Computed values

Ag5Au7 (010) in C2/m, No. 12, film 4.3 angstroms in thickness by HSE06 => calculated band gap E_g 0.00 eV
Ga2HfPt4Y (11-20) in P-6m2, No. 187, film 4.3 angstroms in thickness by HSE06 => calculated band gap E_g 0.00 eV
CoCu6Ni (11-20) in R3m, No. 160, film 3.7 angstroms in thickness by PBEsol => calculated band gap E_g 0.00 eV
Ti4CuAl3 in R3m by optB88-vdW => calculated band gap E_g 0.00 eV